First-principles data

- fcc Ir Σ9 (114)[11̄0] symmetrical tilt grain boundary with Mo impurity, 1.25 nm² per solute atom: RPBE (remark: only its sign in r2SCAN was checked against measurements; the parted cell's thin grains changed as it relaxed) change in Griffith work of interfacial separation per solute atom (Rice-Wang, negative if embrittling), solute kept at the site where cleavage finds it 0.71 eV